formula  space group  system  functional  remark  effective mass of electrons [m_e]
K$_{3}$Ag$_{2}$AuCl$_{6}$  C2/m  -  HLE16  -  0.97
SnSeS$_{4}$  P2/m  -  r2SCAN+rVV10  doubtful  0.38
Pb2Sb2O4BrCl  Amm2  -  LDA  -  0.29
Rb$_{2}$SnCl$_{4}$Br$_{2}$  I4/mmm  -  HSE06  -  0.45
AlPSe$_{3}$  C2/m  -  HSE06+D3(BJ)  -  0.30
Ca$_{2}$RuH$_{6}$  Fm-3m  on the lattice of Sr2RuH6  WC  -  0.71
Sr$_{3}$BeN$_{2}$O  P4/mmm  -  GGA-PBEsol  -  0.29
SrCa$_{2}$P$_{2}$  P-3m1  -  GGA-PBEsol  -  0.70
Au$_{2}$CdSnS$_{3}$Se  Cm  -  HISS  -  0.28
CaZn5S4Se2  P3m1  -  optB86b-vdW  -  0.17
K2CaCdP2  P-4m2  -  GGA-PBEsol  -  0.15
Zn2AlPN4  I-4  -  TASK  -  0.41
In3GaAs2Sb2  Cm  -  HISS+SOC  doubtful: the gap is so narrow that the bands may be inverted  0.03
BiGaO$_{3}$  R-3  -  r2SCAN+D3(BJ)  -  0.95
Ga2AlB2N5  R3m  -  r²SCAN  -  0.42
ordered WS$_{1.5}$Te$_{0.5}$  Pm  -  r2SCAN+D3(BJ)  -  0.55